{"formula": "GaAl2P3", "sg": "C2221", "case": "(110) surface, 5.2 Å film", "xc": "mBEEF", "remark": "doubtful: it includes the strain energy of another functional's geometry", "surface energy σ [J/m²]": 1.1}
{"formula": "monoclinic RbBS₃(001) slab", "sg": "P2₁/c", "case": "d_slab = 11.2 Å", "xc": "WC", "remark": "doubtful: it includes the strain energy of another functional's geometry", "surface energy σ [J/m²]": 0.4}
{"formula": "monoclinic Ca₂Pd₂Au₃(001) slab", "sg": "C2/m", "case": "d_slab = 6.4 Å", "xc": "r²SCAN+SOC", "remark": "doubtful: it includes the strain energy of another functional's geometry", "surface energy σ [J/m²]": 1.2}
{"formula": "tetragonal Ag₂HgBr₄(101) slab", "sg": "I4̄2m", "case": "d_slab = 16.1 Å", "xc": "DFT (PBEsol)", "surface energy σ [J/m²]": 0.1}
{"formula": "Mg3Y3CuZn2", "sg": "P-62m", "case": "(10-10) surface, 19.2 Å film", "xc": "HISS", "remark": "doubtful: it includes the strain energy of another functional's geometry", "surface energy σ [J/m²]": 1.3}
{"formula": "tetragonal Ti₂Nb₂CN₃(110) slab", "sg": "P4/mmm", "case": "d_slab = 6.5 Å", "xc": "DFT (r2SCAN)", "surface energy σ [J/m²]": 1.5}
{"formula": "tetragonal VAgAl₂(110) slab", "sg": "P4/mmm", "case": "d_slab = 5.8 Å", "xc": "r²SCAN+D3(BJ)-ATM", "remark": "doubtful", "surface energy σ [J/m²]": 1.7}
{"formula": "orthorhombic TiCoAl(001) slab", "sg": "Cmcm", "case": "d_slab = 10.0 Å", "xc": "MS-PBEl", "remark": "doubtful: it includes the strain energy of another functional's geometry", "surface energy σ [J/m²]": 2.2}
{"formula": "MnFe2Co3", "sg": "Cmmm", "case": "(010) surface, 4.0 Å film", "xc": "PBEsol+SOC", "surface energy σ [J/m²]": 2.5}
{"formula": "trigonal La₃BiS₂(112̄0) slab", "sg": "P3̄m1", "case": "d_slab = 4.3 Å", "xc": "DFT (PBEsol)", "surface energy σ [J/m²]": 0.9}
{"formula": "orthorhombic In₃Al₂P₃As₂(100) slab", "sg": "Imm2", "case": "d_slab = 4.1 Å", "xc": "DFT (r2SCAN)", "surface energy σ [J/m²]": 0.6}
{"formula": "InGaAsSb", "sg": "P2221", "case": "(110) surface, 17.3 Å film", "xc": "DFT (r2SCAN)", "surface energy σ [J/m²]": 0.5}
{"formula": "monoclinic Ti₂Fe₃Pt₄(001) slab", "sg": "C2/m", "case": "d_slab = 7.7 Å", "xc": "MACE-MPA-0 (machine-learned potential)", "surface energy σ [J/m²]": 2.3}
{"formula": "BiCoO3", "sg": "Pnma", "case": "(001) surface, 10.6 Å film", "xc": "DFT (r2SCAN)", "surface energy σ [J/m²]": 1.0}
{"formula": "hexagonal CaPtAl(101̄0) slab", "sg": "P6̄2m", "case": "d_slab = 11.8 Å", "xc": "PET-OMat-S (machine-learned potential)", "surface energy σ [J/m²]": 0.9}
{"formula": "PuSb", "sg": "Fm-3m", "case": "(001) surface, 12.3 Å film", "xc": "optPBE-vdW", "surface energy σ [J/m²]": 0.8}